BaLaIr3Ge5 (P4mm) / SCAN / net spin moment 0.00 Bohr magnetons per atom
Zr2H (Pn-3m) / DFT-PBEsol / net spin moment 0.00 Bohr magnetons per atom
TiV2C3 (P-3m1) / DFT-r2SCAN / net spin moment 0.00 Bohr magnetons per atom
CaNi2O4 (Pnma) / DFT-r2SCAN / net spin moment 0.29 Bohr magnetons per atom